Calculated properties

1. Ti5W4 (space group P-3m1), on the lattice of V5W4: HSE06 hybrid DFT average DOS within approximately ±0.2 eV of the Fermi level 0.899 states/eV per atom
2. In3Ni2 (space group P-3m1): BLYP average DOS within approximately ±0.2 eV of the Fermi level 0.336 states/eV per atom
3. BiHfTi2 (space group P4/mmm), at the lattice parameters of Ti2TaBi: DFT-LDA average DOS within approximately ±0.2 eV of the Fermi level 1.049 states/eV per atom, Fermi velocity averaged over the Fermi surface 2.417 10⁵ m/s
4. PtCu2 (space group Fm-3m): r2SCAN+SOC average DOS within approximately ±0.2 eV of the Fermi level 0.366 states/eV per atom
5. AlNi2 (space group I4/mmm): r2SCAN meta-GGA average DOS within approximately ±0.2 eV of the Fermi level 0.620 states/eV per atom, Fermi velocity averaged over the Fermi surface 3.848 10⁵ m/s
6. Mo3Co (space group Immm): DFT (PBEsol) average DOS within approximately ±0.2 eV of the Fermi level 1.075 states/eV per atom, Fermi velocity averaged over the Fermi surface 3.429 10⁵ m/s, spin polarization P close to the Fermi level -24.12 %, VRH shear modulus G 89.96 GPa, aggregate Young's modulus Y (VRH) 241.5 GPa, highest spin magnetic moment among all atomic sites 1.078 μB
7. PbZnAg2Te4 (space group I-42m), at 3 GPa: HSE06 hybrid DFT average DOS within approximately ±0.2 eV of the Fermi level 0.074 states/eV per atom
8. Ir2PdAl3 (space group P4/mmm), on the lattice of Ir2PdGa3: r2SCAN meta-GGA average DOS within approximately ±0.2 eV of the Fermi level 0.177 states/eV per atom, direction-averaged Drude plasma frequency 5.563 eV, basal-plane Drude plasma energy ħω_p 5.095 eV, unscreened plasma frequency along c 6.396 eV, ⟨ρλ⟩ (orientational average) 16.13 10⁻¹⁶ Ω m², ab-plane ρ × λ 18.55 10⁻¹⁶ Ω m²
9. Zr2Ru3In (space group P4/mmm): r2SCAN meta-GGA average DOS within approximately ±0.2 eV of the Fermi level 0.379 states/eV per atom, direction-averaged Drude plasma frequency 4.687 eV, basal-plane Drude plasma energy ħω_p 4.722 eV, unscreened plasma frequency along c 4.615 eV, ⟨ρλ⟩ (orientational average) 14.26 10⁻¹⁶ Ω m², ab-plane ρ × λ 15.63 10⁻¹⁶ Ω m²
10. ordered W0.5Mo1.5Nb (space group P4/mmm): OFR2 average DOS within approximately ±0.2 eV of the Fermi level 0.517 states/eV per atom
11. β-gold monoselenide (space group C2/m), uniaxial strain ∥ [001]: +1.5%, transverse dimensions constant: rev-vdW-DF2 average DOS within approximately ±0.2 eV of the Fermi level 0.082 states/eV per atom
12. IrO2 (iridium oxide) (space group P42/mnm), uniaxial strain ∥ [001]: -1.5%: MS-B86bl average DOS within approximately ±0.2 eV of the Fermi level 0.488 states/eV per atom, E_strain 3.764 meV/atom, uniaxial stress σ (positive in tension) -7.249 GPa